Simulation summary

r2SCAN+rVV10 predicts that Ga substituting for Co (site 2 of 2) in RhCo2Ni3Al6 [Amm2] (1 in 4) has a substitutional energy of 1.39 eV.

r²SCAN gives antimony on the phosphorus site in AsCaNi4P2 [P4/mmm, no. 123] (substituted fraction x = 1/8) a density of states within about 0.4 eV of the Fermi energy of 0.554 states/eV per atom.

HSE predicts that cadmium on the gallium site in AuGa2Zr [P4/mmm, no. 123] (substituted fraction x = 1/16) has a density of states within about 0.4 eV of the Fermi energy of 0.327 states/eV per atom.

GGA-PBEsol gives a neutral selenium-on-tellurium antisite (site 1 of 2) in Cd6SSe3Te2 [Pm, no. 6] (vs. pure elements, 24 atoms/cell) a formation enthalpy of -0.45 eV.

GGA-PBEsol gives Co4FeSi3 [Cmmm, no. 65] a mass density of 7.556 g/cc, a mean nearest-neighbor separation of 2.340 Å, a cell parameter a of 6.301 Å, a lattice constant b of 7.255 Å, a unit-cell parameter c of 3.613 Å and a Fe–neighbour distance averaged over the 8 closest atoms of 2.396 Å.

GGA-PBEsol gives Sn6Te2Se3 [C2] an atomic volume of 27.7 Å³ per atom.

GGA-PBEsol gives a neutral platinum vacancy defect in Al2Cu2IrPtTi2 [P-4m2, no. 115] (vs. pure elements, 32 atoms/cell) a formation enthalpy of 3.33 eV.

LDA predicts that tantalum on the indium site in wurtzite indium mononitride (substituted fraction x = 1/18) (remark: doubtful: it includes the strain energy of another functional's geometry) has a substitutional energy of -1.65 eV.

r2SCANh gives vanadium on the chromium site (6-fold site) in AgCr3O8 [P-1, no. 2] (substituted fraction x = 1/9) a theoretical widest band gap in the vicinity of the Fermi level of 1.522 eV, a theoretical energy gap between occupied and unoccupied states of 1.522 eV, a net spin magnetic moment per cell of 8 μ_B and a largest local spin magnetic moment μ_spin of 2.501 μ_B.

WC predicts that zinc on the palladium site in Pd12V [Im-3, no. 204] (substituted fraction x = 1/24) (remark: doubtful: it includes the strain energy of another functional's geometry) has a substitutional energy of -1.25 eV.

GGA-PBEsol predicts that a (111) slab of cubic dimagnesium germanide (11.0 Å thin film) has a surface energy γ of 0.65 J/m2.

GGA-PBEsol predicts that Co4TaW [P63mc, no. 186] has a B0 of 297 GPa.

r2SCAN+rVV10 gives a sheet of Ta2WMoO11 [R3m] (1 layer) (remark: doubtful) a hole eff. mass (directional harmonic avg.) of 1.682 m_0.

vdW-DF-cx gives iodine on the tellurium site (next to 3 Ca and 3 Y) in CaTe3Y2 [P-3m1, no. 164] (substituted fraction x = 1/27) a density of states within about 0.4 eV of the Fermi energy of 0.418 states/eV per atom.

MS1 gives a sheet of WMoSSe3 [P2/m] (1 layer) (remark: doubtful) an IP of 5.25 eV.

r2SCAN+D3(BJ) predicts that Al2Ir2La [P4/nmm, no. 129] has an atomic volume of 18.6 Å³ per atom.